{"compound": "strontium-doped Hf0.5Zr0.5O2 in the polar Pca2_1 phase, Sr on 3.12% of cation sites with compensating V_O on 1.56% of O sites", "system": "epitaxially strained to the (111) plane of the polar phase at +1% biaxial strain, in its own lowest-energy orientation, single Zr16Hf15SrO63 SQS", "method": "r2SCAN+rVV10", "mean Bader charge of Sr [e]": 1.59, "mean Bader charge of Hf [e]": 2.73, "mean Bader charge of Zr [e]": 2.69, "mean Bader charge of O [e]": -1.36}